Computed values

Task: estimate the r2SCAN+rVV10 result for Na2USe4 in Cmmm, No. 65.
Answer: mean electron mass 3.30 electron masses

Q: What does r2SCAN+rVV10 give for C2H9N4O5P in P-1?
A: The mean electron mass is 5.50 electron masses.

Q: What does r2SCAN+rVV10 give for InAlSb2 in P-4m2?
A: The mean electron mass is 0.15 electron masses.

Q: What does r2SCAN+rVV10 give for Ba3Sb2O in Pbam, No. 55?
A: The mean electron mass is 0.70 electron masses.